DFT results

| crystal | space group | method | volume [Å³ per atom] |
|---|---|---|---|
| Mg4Pt5Sb4 | R3m | r²SCAN | 20 |